Simulation summary

TaC, thin film exposing the (001) face, about 9 Å thick, with Zr for the outermost Ta; PBE; work function Φ 2.9 eV
fcc Ir (Fm-3m), (001) surface, 15.3 Å film; PBE; work function Φ 5.6 eV [experimental value: work function 5.67 eV (fcc, single crystal, (001) face)]
(100) monoclinic In2Al5 surface (No. 12), 13.4 Å film; LDA; work function Φ 4.3 eV
NiAs-type NiBi (P63/mmc), (10-10) surface, 7.1 Å film; PBEsol; work function Φ 4.3 eV